Simulation summary

MnAu2 in I4/mmm was studied in DFT-PBEsol, where its magnetic moment equals 1.3 Bohr magnetons per atom. In experiments on it, the saturation moment per atom is 1.16 μB (tetragonal, in a saturating field, field-induced ferromagnetic state, extrapolated to infinite field and 0 K, magnetization). MgVCl6 in R-3, rhombohedral was studied in r2SCAN+SOC, where its magnetic moment equals 0.1 Bohr magnetons per atom. γ′-Ni3Al in Pm-3m, cubic (ε_biax = +2.4% in the (110) plane) was studied in DFT-PBEsol, where its magnetic moment equals 0.2 Bohr magnetons per atom. Measurements on unstrained Ni3Al (L12, Pm-3m) find a saturation moment per atom of 0.0575 μB. Co2Si in Fm-3m, cubic was studied in hybrid DFT (HSE06) (remark: doubtful), where its magnetic moment equals 0.4 Bohr magnetons per atom. Within r2SCAN+rVV10, VTe2 in P-6m2, hexagonal (in the MoTe2 lattice) is found to have a magnetic moment of 0.3 Bohr magnetons per atom. Ba2LaFeO6 in Fm-3m was studied in r2SCANh (remark: not the ground state), where its magnetic moment equals 0.3 Bohr magnetons per atom. CaMnSi2O6 in R-3, rhombohedral (ε_[11-20] = -2%, uniaxial) was studied in DFT (LDA), where its magnetic moment equals 0.5 Bohr magnetons per atom. Zr2Co2FeNi in C2/m, monoclinic was studied in optB86b-vdW, where its magnetic moment equals 0.4 Bohr magnetons per atom.